compound & space group & case & theory & remark & result \\
\hline
(110) surface of MgF2 & - & top Mg atom (originally bonded to 5 F) carrying 1 CF3COO (the surface has 1 F fewer), in-plane supercell area: 1.58 nm2 & r2SCAN+rVV10 & - & QTAIM charge of the Mg atom 1.79 e; Σq_Bader over the ligands -0.89 e; outward atomic displacement of Mg 0.14 angstrom; d_min(Mg–surface) 1.99 angstrom; number of remaining Mg–surface bonds 5 \\
interstitial H close to the interface of HfO2 on the Ga-terminated (001) surface of GaAs & - & 2.5 Å into the GaAs from interface 2, the lower cation-terminated (001) face of GaAs against HfO2, bonded to 1 As at charge +1, bonded to 1 Ga at charge -1 & HISS & one site in one model; a metastable level in HSE06; its depth differs with its charge; the same calculation in HSE06 missed its lab check & energy of the 0/-1 transition level relative to the valence-band edge of GaAs 1.01 eV \\
thermal ALD of Mo on Mo(110) from Mo(PhEt)2, then H2O & - & doses: 10 Pa for 2 s then 100 Pa for 10 s, with 5 s purges, PhEt: ethylbenzene & a mean-field microkinetic model on r2SCAN+rVV10//rev-vdW-DF2 (worse than guessing on published processes) & this model missed its lab check; the model has no sink for the precursor's carbon, so any that stays limits growth; saturation is unsure, as dense layers rebuild the surface; no growth of Mo, with solid C favoured; that may be false, as this functional puts deposition too far uphill & net GPC (Mo, 200 °C) 0.00 atoms/nm² \\
a-Ga-Zn-O (cation ratio Ga:Zn = 1:5) & - & O atom (bonded to 1 Ga and 3 Zn; to 1 Ga and 2 Zn without the defect; 3.55 Å from the defect) at interstitial H (charge +1; as a hydroxyl; nearest metals Zn at 2.5 Å, Ga at 2.5 Å, Zn at 2.5 Å, Zn at 2.6 Å and Zn at 2.7 Å) & LAK on r2SCAN geometries & such values missed their lab check; a learned potential made the glass & ¹⁷O C_Q 2.86 MHz \\
bcc W bicrystal with interstitial P at its Σ3 (111)[1-10] symmetric tilt boundary & - & uniaxial tensile strain along the GB normal at 0 K with fixed transverse dimensions, one phosphorus atom per 0.17 nm² of GB, bicrystal of 30 sites, 4.5 Å wide at its narrowest, 14 Å between GBs, strain measured from the undoped bicrystal's length & DFT (r2SCAN) & not fully relaxed & radius of the largest empty sphere between nuclei at 27% strain 2.8 angstrom; largest lateral relative displacement of neighbouring atom pairs at 27% strain 2.4 angstrom \\
gaseous WF3(OH) & - & name: trifluoro(hydroxo)tungsten & G0W0@ωB97X-D3(BJ)//ωB97X-D3(BJ) & not checked against measurements & ionization energy of occupied level 1, counted from the highest, degenerate levels grouped 8.8 eV; ionization energy of occupied level 2, counted from the highest, degenerate levels grouped 13.8 eV; ionization energy of occupied level 3, counted from the highest, degenerate levels grouped 14.3 eV; ionization energy of occupied level 4, counted from the highest, degenerate levels grouped 14.9 eV; ionization energy of occupied level 5, counted from the highest, degenerate levels grouped 15.4 eV; ionization energy of occupied level 6, counted from the highest, degenerate levels grouped 15.7 eV \\
GaS monolayer, free-standing, with one top-side S point vacancy and one Pb atom & - & at the saddle point for penetration through the sheet & r2SCAN+rVV10 & - & height relative to the layer mid-plane (negative below) -0.61 angstrom; Bader charge of Pb 0.78 e; Pb magnetic moment (Hirshfeld) 0.00 μ_B; N↑ − N↓ 0.0 μ_B; shortest lead–gallium distance 2.67 angstrom; shortest lead–sulfur distance 2.67 angstrom \\
B-Ta2O5 & C2/c & Bi on Ta's site & hybrid DFT (HSE06) & a further charge may be stable & maximum stable charge state, q_max 1 e \\
sublimation 1/2 Nb2(C3H9NSi)2(NMe2)6(s) → NbC9H27N4Si(g) (C3H9NSi has SMILES C[Si](C)(C)[N-2]) & - & molecular crystal, space group P-1, Z = 6 in the primitive cell, hypothetical structure based on the Ta analogue & r2SCAN+rVV10//rev-vdW-DF2 & the same calculation in rev-vdW-DF2 missed its lab check on differences between like compounds & electronic sublimation energy (no vibrational corrections) 128.3 kJ mol⁻¹; ΔH_subl at 298 K (est., static energy less 2RT) 123.3 kJ mol⁻¹ \\
metal–ferroelectric–metal stack (P4mm BaTiO3 (001) film, TiC (001) electrodes, short-circuited) & - & 17 cation layers, TiO2 termination, rocksalt TiC electrodes strained to the film's in-plane lattice, abrupt interfaces, single domain & PBEsol in Quantum ESPRESSO on r2SCAN+rVV10 geometries & not checked against measurements; the electrode is strained by up to 8.2%; carriers spilled into the film in r2SCAN+rVV10, so barriers and fields reflect a pinned band edge, not the interface & out-of-plane E-field in the film (negative if depolarizing) -2.4 MV/cm \\
4H-SiC & P63mc & Ga on Si's site next to vanadium (V, which isn't a vacancy) on Si's site, 4H polytype, charge -1, spin 1/2, on the hexagonal site of Si and the quasi-cubic site of Si, about Cs symmetry, nucleus: Si with 4 C at 1.84 to 1.90 Å, 3.12 Å from the atom with the most spin, mean of 2 alike & PBEsol on HSE06 geometries & the isotropic part lacks core polarization & isotropic HFCC of ²⁹Si -33.9 MHz; axial component b of the ²⁹Si hyperfine tensor (A∥ = a + 2b) -1.58 MHz \\
fluorine in-diffusion at the Al-terminated (001) surface of θ-CuAl2 & - & F coverage 1.4 atoms/nm², from the most stable surface site to the most stable subsurface site up to 2.15 Å deep & RPBE + harmonic transition-state theory on rescaled rev-vdW-DF2 geometries and vibrations & not checked against measurements; not fully relaxed & common logarithm of the first-order rate constant (s⁻¹) at 200 °C -13.0; common logarithm of the first-order rate constant (s⁻¹) at 300 °C -8.6; common logarithm of the first-order rate constant (s⁻¹) at 400 °C -5.4 \\
RhAl & Pm-3m & Y on Rh's site & DFT (r2SCAN) & not checked against measurements; may not be converged with the cell's size & heat of solution of yttrium (references: bulk Y and bulk Rh) 4.16 eV \\
2H-MoTe2 & - & Co-for-Mo substitution & r2SCAN+rVV10 with HSE06 band edges & less sure for a partly filled d or f shell; a charge may not be stable; this method missed its lab check & charge-state transition level (2-/1-) referenced to the VBM 1.16 eV; charge-state transition level (2-/1-) under the CBM 0.03 eV \\
amorphous Ga2O3 & - & O atom (neighbours Ga at 1.81 Å (which has 4 O), Ga at 1.83 Å (4 O)), defect-free, quenched sample 5, 1 eV broadening, energy scale calibrated to ZnO's measured peak & r2SCAN with a full core hole & such values missed their lab check; a learned potential made the glass & leading-edge position of the O K-edge XAS at σ_abs = 0.25 Mb 532.48 eV; O K-edge absorption centroid position in the 528–548 eV window 538.45 eV; energy position of peak 1 of 4 in the O K-edge X-ray absorption near-edge structure 534.5 eV; O K-edge absorption peak energy (2nd of 4 peaks) 537.0 eV; position of the 3rd of 4 oxygen K-edge X-ray absorption peaks 539.9 eV; O K-edge XANES peak energy (peak 4 of 4) 546.4 eV \\
amorphous Ga-Zn oxide (Ga:Zn = 1:1) & - & Zn atom (with a share of the trapped electrons; neighbours O at 1.95, 1.98 and 2.03 Å; nearest metal Zn at 2.48 Å; 2.08 Å from the defect) at an O vacancy (charge 0; the missing O was bonded to 1 Ga and 3 Zn; nearest metals Zn at 1.4 Å, Zn at 1.8 Å, Zn at 2.1 Å, Ga at 2.2 Å and Ga at 3.5 Å) & DFT (r2SCAN) & not checked against measurements; a learned potential made the glass; with the core hole its sign may differ & Zn 1s binding energy shift without final-state effects, relative to the Zn average in the defect-free film 0.54 eV; Zn 1s binding energy shift without final-state effects, relative to the same atom in the absence of the defect 0.30 eV \\